DFT results

Q: What does r2SCAN give for Ba(IO3)2·H2O [C2/c, No. 15]?
A: The O 2p electron count per atom (filled states) is 5.0 and the VBM-referenced center of mass of the occupied O 2p partial DOS is -1.88 eV.

Q: What does r2SCAN give for Al8 La1 Pd2 [C2/m, No. 12]?
A: The Al 3p electron count per atom (filled states) is 2.1 and the barycentre of the filled part of the Al 3p band referenced to the Fermi energy is -3.67 eV.

Q: What does r2SCAN give for Cr6 Dy1 Ge6 [Amm2, No. 38]?
A: The Ge 4p electron count per atom (filled states) is 2.9 and the barycentre of the filled part of the Ge 4p band referenced to the Fermi energy is -3.51 eV.

Q: What does r2SCAN give for Al3 Pd1 Ti12 [P4/mmm, No. 123]?
A: The Ti 3d electron count per atom (filled states) is 2.9, the barycentre of the filled part of the Ti 3d band referenced to the Fermi energy is -1.24 eV, the Pd 4d electron count per atom (filled states) is 9.2, the barycentre of the filled part of the Pd 4d band referenced to the Fermi energy is -3.63 eV, the Al 3p electron count per atom (filled states) is 2.7 and the barycentre of the filled part of the Al 3p band referenced to the Fermi energy is -2.44 eV.

Q: What does r2SCAN+rVV10 give for I2 K1 Rb1 [R-3m, No. 166]?
A: The Rb 4p electron count per atom (filled states) is 6.0, the VBM-referenced center of mass of the occupied Rb 4p partial DOS is -9.40 eV, the K 3p electron count per atom (filled states) is 6.0, the VBM-referenced center of mass of the occupied K 3p partial DOS is -12.24 eV, the I 5p electron count per atom (filled states) is 5.7 and the VBM-referenced center of mass of the occupied I 5p partial DOS is -0.52 eV.

Task: estimate the r2SCAN result for Co9 Eu1 Si2 [I41/amd, No. 141].
Answer: Eu 5d electron count per atom (filled states) 2.3, barycentre of the filled part of the Eu 5d band referenced to the Fermi energy -2.99 eV, Eu 4f electron count per atom (filled states) 6.7, barycentre of the filled part of the Eu 4f band referenced to the Fermi energy -0.45 eV, Co 3d electron count per atom (filled states) 7.8 and barycentre of the filled part of the Co 3d band referenced to the Fermi energy -2.54 eV

Q: What does r2SCAN give for F6 Pd1 Pt1 [P21/c, No. 14]?
A: The Pd 4d electron count per atom (filled states) is 8.2, the VBM-referenced center of mass of the occupied Pd 4d partial DOS is -1.76 eV, the Pt 5d electron count per atom (filled states) is 7.4, the VBM-referenced center of mass of the occupied Pt 5d partial DOS is -3.61 eV, the F 2p electron count per atom (filled states) is 5.5 and the VBM-referenced center of mass of the occupied F 2p partial DOS is -4.13 eV.

Q: What does r2SCAN give for Ge3 O8 Zn2 [P4332, No. 212]?
A: The O 2p electron count per atom (filled states) is 5.1 and the VBM-referenced center of mass of the occupied O 2p partial DOS is -2.58 eV.

Q: What does r2SCAN give for CuAg8 [P-31m]?
A: The Cu 3d electron count per atom (filled states) is 9.9, the barycentre of the filled part of the Cu 3d band referenced to the Fermi energy is -2.33 eV, the Ag 4d electron count per atom (filled states) is 9.9 and the barycentre of the filled part of the Ag 4d band referenced to the Fermi energy is -4.81 eV.

Q: What does r2SCAN give for Co2 Cu1 Hf1 [P4/mmm, No. 123]?
A: The Hf 5d electron count per atom (filled states) is 3.3, the barycentre of the filled part of the Hf 5d band referenced to the Fermi energy is -3.18 eV, the Co 3d electron count per atom (filled states) is 7.9, the barycentre of the filled part of the Co 3d band referenced to the Fermi energy is -1.94 eV, the Cu 3d electron count per atom (filled states) is 9.6 and the barycentre of the filled part of the Cu 3d band referenced to the Fermi energy is -3.79 eV.

Task: estimate the r2SCAN result for Ce1 Cs2 O8 P2 [P-3m1, No. 164].
Answer: P 3p electron count per atom (filled states) 1.0, VBM-referenced center of mass of the occupied P 3p partial DOS -4.51 eV, O 2p electron count per atom (filled states) 4.9 and VBM-referenced center of mass of the occupied O 2p partial DOS -2.21 eV

Q: What does r2SCAN+rVV10 give for C15H9F9Sn [P-1, No. 2]?
A: The H 1s electron count per atom (filled states) is 0.8, the VBM-referenced center of mass of the occupied H 1s partial DOS is -5.73 eV, the F 2p electron count per atom (filled states) is 5.2 and the VBM-referenced center of mass of the occupied F 2p partial DOS is -6.05 eV.

Task: estimate the r2SCAN result for Ga4 In3 Zn2 [P-1, No. 2].
Answer: Ga 4s electron count per atom (filled states) 1.3, barycentre of the filled part of the Ga 4s band referenced to the Fermi energy -6.11 eV, Ga 4p electron count per atom (filled states) 2.3 and barycentre of the filled part of the Ga 4p band referenced to the Fermi energy -3.53 eV

Q: What does r2SCAN+rVV10 give for K1 S1 Sb1 Se1 [P-1, No. 2]?
A: The K 3p electron count per atom (filled states) is 6.0, the VBM-referenced center of mass of the occupied K 3p partial DOS is -13.20 eV, the Sb 5s electron count per atom (filled states) is 1.8, the VBM-referenced center of mass of the occupied Sb 5s partial DOS is -8.34 eV, the Sb 5p electron count per atom (filled states) is 2.5 and the Se 4p electron count per atom (filled states) is 4.7.

Task: estimate the r2SCAN result for NaLiMgO2 [P3m1].
Answer: O 2p electron count per atom (filled states) 5.5 and VBM-referenced center of mass of the occupied O 2p partial DOS -1.46 eV

Task: estimate the r2SCAN result for Hf1 Ir2 Ti1 Y1 [I-4m2, No. 119].
Answer: Y 4d electron count per atom (filled states) 1.8, barycentre of the filled part of the Y 4d band referenced to the Fermi energy -2.39 eV, Hf 5d electron count per atom (filled states) 3.1, barycentre of the filled part of the Hf 5d band referenced to the Fermi energy -2.61 eV, Ti 3d electron count per atom (filled states) 2.8 and barycentre of the filled part of the Ti 3d band referenced to the Fermi energy -2.03 eV

Q: What does r2SCAN give for Ag1 Cu1 In10 S16 [P-4m2, No. 115]?
A: The In 5p electron count per atom (filled states) is 1.5, the S 3p electron count per atom (filled states) is 4.7 and the VBM-referenced center of mass of the occupied S 3p partial DOS is -2.96 eV.

Q: What does r2SCAN give for As2 Co1 La1 Rh1 [P4/nmm, No. 129]?
A: The La 5d electron count per atom (filled states) is 2.3, the La 4f electron count per atom (filled states) is 0.2, the barycentre of the filled part of the La 4f band referenced to the Fermi energy is -2.02 eV, the Co 3d electron count per atom (filled states) is 8.0, the barycentre of the filled part of the Co 3d band referenced to the Fermi energy is -1.72 eV and the Rh 4d electron count per atom (filled states) is 8.3.

Q: What does r2SCAN give for B1 In1 Sc1 Zr2 [P4/mmm, No. 123]?
A: The In 5p electron count per atom (filled states) is 2.7, the barycentre of the filled part of the In 5p band referenced to the Fermi energy is -1.77 eV, the B 2p electron count per atom (filled states) is 2.6 and the barycentre of the filled part of the B 2p band referenced to the Fermi energy is -2.08 eV.

Task: estimate the r2SCAN result for Pt2CdGe [Pmmn].
Answer: Ge 4p electron count per atom (filled states) 2.7 and barycentre of the filled part of the Ge 4p band referenced to the Fermi energy -4.63 eV

Q: What does r2SCAN give for As2 Mn1 Rb1 Ru1 [I-4m2, No. 119]?
A: The As 4s electron count per atom (filled states) is 1.7, the barycentre of the filled part of the As 4s band referenced to the Fermi energy is -11.34 eV, the As 4p electron count per atom (filled states) is 3.8 and the barycentre of the filled part of the As 4p band referenced to the Fermi energy is -3.40 eV.

Task: estimate the r2SCAN result for Ba5RhAg [P21/m].
Answer: Ba 5p electron count per atom (filled states) 6.0, barycentre of the filled part of the Ba 5p band referenced to the Fermi energy -14.37 eV, Rh 4d electron count per atom (filled states) 9.1, barycentre of the filled part of the Rh 4d band referenced to the Fermi energy -1.83 eV, Ag 4d electron count per atom (filled states) 9.9 and barycentre of the filled part of the Ag 4d band referenced to the Fermi energy -4.82 eV

Task: estimate the r2SCAN result for Co1 Nb2 Ni1 V2 [Amm2, No. 38].
Answer: Nb 4d electron count per atom (filled states) 4.3, barycentre of the filled part of the Nb 4d band referenced to the Fermi energy -2.10 eV, V 3d electron count per atom (filled states) 4.0, barycentre of the filled part of the V 3d band referenced to the Fermi energy -1.81 eV, Co 3d electron count per atom (filled states) 7.8 and barycentre of the filled part of the Co 3d band referenced to the Fermi energy -2.36 eV

Task: estimate the r2SCAN result for Ca2 Ni3 [Immm, No. 71].
Answer: Ni 3d electron count per atom (filled states) 9.0 and barycentre of the filled part of the Ni 3d band referenced to the Fermi energy -1.61 eV